Simulation summary

Formula; Space group; Case; Method; Remark; Lattice strain perpendicular to the (001) planes [%]
tetragonal NiSn4; I4/mmm, tetragonal; biaxial ε_∥ = +2.4%, (001) plane; r²SCAN; -; -1.062
monoclinic ordered Zn0.5Hg0.5O; C2/c, monoclinic; biaxial ε_∥ = -3%, (001) plane; r²SCAN; doubtful: the result may have an error that comes from the set-up or the analysis; 4.501
tetragonal ordered MgS0.8Te0.2; I-4m2, tetragonal; biaxial ε_∥ = +1%, (001) plane; r²SCAN; -; -1.555
trirutile MgTa2O6; -; biaxial ε_∥ = -1.5%, (001) plane; r²SCAN; -; 0.961
tetragonal AlNbO4; I-4m2, tetragonal; biaxial ε_∥ = -1%, (001) plane; r²SCAN; -; 1.164
tetragonal ordered Cd0.5Zn0.5Se; P-4m2, tetragonal; biaxial ε_∥ = +1%, (001) plane; r²SCAN; -; -1.347
tetragonal ordered Si0.25Ge0.75O2; P-4, tetragonal; biaxial ε_∥ = -1.2%, (001) plane; HSE; -; 0.806
tetragonal LiLa2AuO2Se2; P-4m2, tetragonal; biaxial ε_∥ = +1.6%, (001) plane; r²SCAN; -; -1.833
tetragonal Rh2PdAuNi4Ge4; I4mm, tetragonal; biaxial ε_∥ = +1.6%, (001) plane; r²SCAN; -; -1.448
tetragonal ZnSiN2; I-42d, tetragonal; biaxial ε_∥ = -1%, (001) plane; r²SCAN; -; 1.080
tetragonal Ti2Ru3Al; P4/mmm, tetragonal; biaxial ε_∥ = +3.6%, (001) plane; r²SCAN; -; -1.988
tetragonal Fe4HfSi3; P4/mmm, tetragonal; biaxial ε_∥ = -1%, (001) plane; r²SCAN; -; 0.756
tetragonal Rb2CrF5; P4/mmm, tetragonal; biaxial ε_∥ = +4.5%, (001) plane; HSE; -; -0.769
tetragonal MgPt2In; I4/mmm, tetragonal; biaxial ε_∥ = -3%, (001) plane; r²SCAN; -; 3.022
Ag4Au2TaNbS8; P-4m2; -3% biaxial strain in the (001) plane; HSE; -; 1.018
tetragonal Ir3In2Al; P4/mmm, tetragonal; biaxial ε_∥ = +3.6%, (001) plane; r²SCAN; -; -4.496
MgCoGe; P4/nmm; -0.75% biaxial strain in the (001) plane; r²SCAN; -; 0.570
tetragonal SrNi2Si2; I4/mmm, tetragonal; biaxial ε_∥ = -3.6%, (001) plane; r²SCAN; -; 5.236
tetragonal CuIn2AsSe2; I-4m2, tetragonal; biaxial ε_∥ = +1.5%, (001) plane; r²SCAN; -; -1.940
tetragonal Al2BP2As; I-4m2, tetragonal; biaxial ε_∥ = -1.6%, (001) plane; r²SCAN; -; 1.091
tetragonal ordered Cs0.25K0.25Rb0.5LiTe; I4mm, tetragonal; biaxial ε_∥ = +0.75%, (001) plane; r²SCAN; -; -0.679
GaAlP2; P-4m2; -0.5% biaxial strain in the (001) plane; r²SCAN; -; 0.464
tetragonal CoPd3; P4/mmm, tetragonal; biaxial ε_∥ = -1%, (001) plane; GGA-PBEsol; -; 1.309
tetragonal Nb3Au2; I4/mmm, tetragonal; biaxial ε_∥ = +2.4%, (001) plane; r²SCAN; -; -2.096
tetragonal Ta3Nb4; I4/mmm, tetragonal; biaxial ε_∥ = -0.8%, (001) plane; r²SCAN; -; 1.009
tetragonal BSi2As; I-42d, tetragonal; biaxial ε_∥ = -1.5%, (001) plane; HSE; -; 0.955
β-HfMo2O8; C2/c; +2% biaxial strain in the (001) plane; r²SCAN; -; -1.422
Cs4TlBr5; I4; -0.5% biaxial strain in the (001) plane; r²SCAN; -; 0.153
tetragonal BaRh2GeAs; I4mm, tetragonal; biaxial ε_∥ = -1.5%, (001) plane; r²SCAN; -; 1.724
tetragonal ordered BaZr0.5Ti0.5N2; P4mm, tetragonal; biaxial ε_∥ = +2.4%, (001) plane; HSE; -; -2.409
tetragonal LiCu2BiS4; I-42m, tetragonal; biaxial ε_∥ = -1.5%, (001) plane; r²SCAN; -; 1.904
tetragonal GaAl4N2P3; I-4m2, tetragonal; biaxial ε_∥ = -3.6%, (001) plane; r²SCAN; -; 4.160